Calculated properties

Compound & Case & Theory & Bond length from Mo to the ligand's carbonyl O [Å] & Shortest bond length from Mo to water [Å] & Longest bond length from Mo to water [Å] \\
\hline
aqueous [Mo(C$_{5}$H$_{7}$O$_{2}$)(H$_{2}$O)$_{4}$]²⁺ ion & octahedral, quartet, ligand bound by 2 carbonyl O; ligand, in any protonation state: acetylacetonate & B3LYP-D4/C-PCM with no outer waters & 2.036 & 2.153 & 2.187 \\